Computed values

formula; space group; case; method; remark; result
ordered Be₂ZnSe₂.₅Te₀.₅; P3m1; +1% biaxial strain parallel to (0001); DFT (r2SCAN); -; "E_strain 1.837 meV atom⁻¹; direction-averaged in-plane stress σip (positive for tension) 1.523 GPa"
Pt₂Si₃; P6₃/mmc; +3% (101̄0) biaxial strain, out-of-plane dimension fixed; DFT (r2SCAN); doubtful; E_strain 34.42 meV atom⁻¹
C₂₄H₁₈N₆; P1̄; +2.4% (010) biaxial strain, out-of-plane dimension fixed; PET-OMat-S+D3(BJ) (machine-learned potential); -; "E_strain 1.175 meV atom⁻¹; direction-averaged in-plane stress σip (positive for tension) 0.466 GPa"
NdNiAl₂; Cmcm; -2% uniaxial strain parallel to [001]; PET-OMat-S (machine-learned potential); -; "E_strain 2.201 meV atom⁻¹; uniaxial stress (+ tensile, − compressive) -1.852 GPa"
Mg7S2Se2Te3; R3m; -2.25% biaxial strain in the (11-20) plane; DFT (r2SCAN); -; "E_strain 6.932 meV atom⁻¹; direction-averaged in-plane stress σip (positive for tension) -1.716 GPa"
HfZrSeO5; Pm; -1.5% uniaxial strain along [010], other dimensions held; rev-vdW-DF2; -; "E_strain 3.118 meV atom⁻¹; uniaxial stress (+ tensile, − compressive) -4.625 GPa"
MgIrRhAl; F4̄3m; +3% (001) biaxial strain, out-of-plane dimension fixed; PET-OMat-S (machine-learned potential); -; "E_strain 29.17 meV atom⁻¹; direction-averaged in-plane stress σip (positive for tension) 10.29 GPa"
BiSnPS₆; R3; +3% biaxial strain parallel to (0001); r²SCAN+D3(BJ); -; "E_strain 14.59 meV atom⁻¹; direction-averaged in-plane stress σip (positive for tension) 3.523 GPa"
Y₂AuMg; Fm3̄m; +1% biaxial strain parallel to (111); PET-OMat-S (machine-learned potential); -; "E_strain 1.564 meV atom⁻¹; direction-averaged in-plane stress σip (positive for tension) 1.017 GPa"
Ti₂Ni₃; Cmcm; +3% [100] uniaxial strain, lateral dimensions fixed; MEAM (force field); doubtful: it relaxed to a cell whose proportions differ from the given one's by over 8%; "E_strain 5.234 meV atom⁻¹; uniaxial stress (+ tensile, − compressive) 4.109 GPa"
epsilon-Co; P4₁32; -4.5% biaxial strain parallel to (110); EAM (force field); -; "E_strain 39.26 meV atom⁻¹; direction-averaged in-plane stress σip (positive for tension) -12.53 GPa"
TiAu₄; Pnma; +1.5% biaxial strain parallel to (001); hybrid DFT (HSE06); doubtful; E_strain 6.024 meV atom⁻¹